First-principles data

Formula	Symmetry	System	Method	Remark	Result
D019 WCo3	P63/mmc	Sn substituting for Co, 1 in 18	DFT (r2SCAN)	-	cell length a 5.118 Å; cell length c 4.176 Å; average distance from the dopant site to its 12 nearest neighbors 2.638 Å; lattice volume change on a per-atom basis 3.749 %
ZrRhZnIn	F-43m	neutral Zn-on-In antisite, 32-atom cell	MS-B86bl	-	N(E) within ~0.4 eV of EF 0.454 states/eV per atom
SbSc5Se5	-	film with its surfaces parallel to the (100) planes, ~12 Å thick, indexed on the ordered crystal's axes, outermost Sc replaced by Bi	vdW-DF2	-	CBM depth below vacuum 4.13 eV
Pt3Se5Te3Zr	P3m1, #156	neutral Se vacancy (V_Se) (site 1 of 5), vs. pure elements, 36 atoms/cell	DFT-LDA	doubtful: it includes the strain energy of another functional's geometry	ΔEf 2.00 eV
InGaSe3	P21/m	sheet, 2 layers	rVV10	-	E_vac − E_VBM 6.01 eV
Ge2O5Sr	C2/c, #15	substitutional Ga impurity at the Ge site (Ga_Ge) (6-fold site), 1-in-8 replacement	DFT (r2SCAN)	-	cell length a 6.708 Å; length of lattice vector b 9.009 Å; cell length c 7.021 Å; average distance from the dopant site to its 6 nearest neighbors 1.989 Å; lattice volume change on a per-atom basis 1.121 %
Sn2Ge3C	Cm	Ga substituting for Ge (next to 1 Ge and 3 Sn), 1 in 18	r2SCAN+SOC	-	N(E) within ~0.4 eV of EF 0.089 states/eV per atom
AgCl3K	C2/c, #15	-	hybrid DFT (HSE06)	-	calculated max. energy gap near EF 3.287 eV; calculated energy gap between occupied and unoccupied states 0.000 eV
CoGa2	P4/mmm, #123	-	PET-OMat-S (machine-learned potential)	-	incompressibility 113 GPa
CuHfMgZn	F-43m, #216	neutral Mg vacancy (V_Mg), vs. pure elements, 32 atoms/cell	mBEEF	doubtful: it includes the strain energy of another functional's geometry	ΔEf 2.40 eV
HfMo3S4Se2Te2	Cm, #8	-	PET-MAD-S 1.6 (machine-learned potential)	-	V/N 22.2 A^3/atom
CrMo2NPd	P4/mmm, #123	-	hybrid DFT (HSE06)	doubtful	largest local spin magnetic moment μ_spin 3.040 Bohr magnetons